r2SCAN+rVV10 gives La4P3 (space group R-3m) a magnetic moment per atom of 0.06 μB per atom.